Computed values

| Crystal | Symmetry | System | Method | Lowest zone-center optical phonon frequency (negative if imaginary) [1/cm] |
|---|---|---|---|---|
| monoclinic SnHgAgCuSe2Te2 | C2 | +0.8% (010) biaxial strain | DFT (PBEsol) | 23.99 |